Simulation summary

Crystal & Case & Functional & Average distance between the defect N atom and 2 neighboring O atoms [Å] & Average distance between the defect Al atom and 3 neighboring O atoms [Å] \\
\hline
hexagonal La2O3 & nearest-neighbor N_O–Al_La pair, net charge +4, oxygen site of coordination number 4, defect symmetry C1 & PBEsol at r²SCAN's lattice & 1.350 & 1.780 \\